{"formula": "tetragonal GdBi₃O₆", "sg": "P-4", "xc": "DFT (r2SCAN)", "remark": "the magnetic order is undecided", "largest site-resolved magnetic moment [Bohr magnetons]": 6.82, "saturation magnetisation μ_0M_s [T]": 0.00, "energy change from FM to the most stable non-FM ordering [meV per magnetic atom]": 0.0}
{"formula": "tetragonal Ti₄Nb₂WSb", "sg": "I4/mmm", "xc": "DFT (r2SCAN)", "largest site-resolved magnetic moment [Bohr magnetons]": 0.66, "saturation magnetisation μ_0M_s [T]": 0.00, "Fermi-level spin polarization magnitude [%]": 0.00, "energy change from FM to the most stable non-FM ordering [meV per magnetic atom]": -14}
{"formula": "rhombohedral Mn₅Al₈", "xc": "DFT (r2SCAN)", "largest site-resolved magnetic moment [Bohr magnetons]": 3.29, "saturation magnetisation μ_0M_s [T]": 0.23, "Fermi-level spin polarization magnitude [%]": 18}
{"formula": "HfV11O18", "sg": "P1", "xc": "DFT (r2SCAN)", "remark": "the magnetic order is undecided", "largest site-resolved magnetic moment [Bohr magnetons]": 1.56, "saturation magnetisation μ_0M_s [T]": 0.11, "Fermi-level spin polarization magnitude [%]": 4, "energy change from FM to the most stable non-FM ordering [meV per magnetic atom]": -30}